Calculated properties

According to harmonic transition-state theory on RPBE//rev-vdW-DF2, CH3C* dissociation to CH2C* + H* at the (10-15) surface of ruthenium has a log10 of the forward rate constant in s⁻¹ (200 °C) of 9.3, a log10 of the forward rate constant in s⁻¹ (300 °C) of 9.8, a log10 of the forward rate constant in s⁻¹ (400 °C) of 10.2 and a log10 of the backward rate constant in s⁻¹ (300 °C, per site at unit coverages) of 6.4.